| Formula | Symmetry | System | Functional | Remark | Result | observed |
|---|---|---|---|---|---|---|
| brookite (TiO2) | - | (010) slab, slab thickness = 9.3 Å | MACE-MPA-0 (machine-learned potential) | - | surface energy 0.74 J/m2 | TiO2 (brookite, Pbca): mean surface energy = 1 J/m² (calorimetry) |
| HfSi2 | - | slab cut parallel to the (110) plane, slab thickness of about 11 Å | PBE | - | density of states within about 0.2 eV of the Fermi level 0.383 states/eV per atom | - |
| W2SeTe3 | Pmm2, #25 | - | PBE | doubtful: it includes the strain energy of another functional's geometry | formation energy -0.08 eV/atom | - |
| α-ThSi2-type LaSi2 | I4_1/amd, #141 | neutral vacant lanthanum site, in the lanthanum-rich limit, using a cell of 30 atoms | PBE | doubtful: it includes the strain energy of another functional's geometry | formation energy 3.54 eV | - |
| Co2RhRu | P4/mmm, #123 | - | MACE-MPA-0 (machine-learned potential) | - | elastic constant C44 159.3 GPa; Poisson's ratio (Hill average) 0.273; longitudinal speed of sound in a polycrystal 6.120 km/s; transverse speed of sound in a polycrystal 3.421 km/s; elastic Debye temperature 487.3 K | - |
| zabuyelite (Li2CO3) | C2/c, #15 | (001) slab, slab thickness = 8.7 Å | r2SCAN | - | ionization energy 6.39 eV | - |
| NbVAs2Cl2 | P2/m, #10 | niobium-site ruthenium, site fraction 1/4 | PBEsol | - | density of states within about 0.4 eV of the Fermi level 0.471 states/eV per atom; net spin moment of the cell 0.000 μB; largest spin moment on one atom 0.570 μB | - |
| Mo3TiCN3 | P3m1, #156 | nitrogen-site boron (site 2 of 6), x_B = 16.7% | PBE | - | density of states within about 0.4 eV of the Fermi level 0.482 states/eV per atom | - |